formula; symmetry; functional; result
C38H30Cl2O2P2Ru; P-1; r2SCAN+rVV10; "occupation n_4d per Ru atom 7.1; band center ε_4d − E_VBM of occupied Ru states -2.37 eV; occupation n_1s per H atom 0.7; band center ε_1s − E_VBM of occupied H states -6.01 eV; occupation n_2p per C atom 2.8; band center ε_2p − E_VBM of occupied C states -4.89 eV"
Cs2MoBr2Cl4; I4/mmm; HSE06; calculated lowest direct bandgap 1.48 eV
NaAgCeCl6; P-31c; r2SCAN+rVV10; "asymmetry parameter η of the Cl EFG tensor 0.30; modulus of the chlorine nuclear quadrupole coupling e²Qq/h 9.87 MHz; highest ν_NQR(Cl) 5.01 MHz"
GdP5; P21/m; r2SCAN; compression modulus 67 GPa
Eu3InO6; Cmc21; r2SCAN; "electric field gradient (EFG) Vzz at indium nuclei -13.0 ×10²¹ V/m²; asymmetry parameter η of the In EFG tensor 0.39; modulus of the indium nuclear quadrupole coupling e²Qq/h 243 MHz; highest ν_NQR(In) 40.0 MHz"
YRh2Bi2; Pmmn; r2SCAN; average interband ε₂ between 800 and 2500 nm 29
LaBC; P212121; r2SCAN; enthalpy of formation -0.49 eV per atom
Rb2AgInAs2; Ibam; r2SCAN+rVV10; "electric field gradient (EFG) Vzz at indium nuclei -2.40 ×10²¹ V/m²; asymmetry parameter η of the In EFG tensor 0.16; modulus of the indium nuclear quadrupole coupling e²Qq/h 44.8 MHz; highest ν_NQR(In) 7.45 MHz; electric field gradient (EFG) Vzz at arsenic nuclei -6.65 ×10²¹ V/m²; asymmetry parameter η of the As EFG tensor 0.11"